First-principles data

With r2SCAN, we obtain for orthorhombic Ir3RuO8 in Immm (-2% isotropic strain within the (100) plane) a density of states within about 0.4 eV of the Fermi level of 0.444 states/eV per atom, an energy relative to the unstrained cell of 13.85 meV/atom and a mean in-plane stress, positive in tension of -10.40 GPa.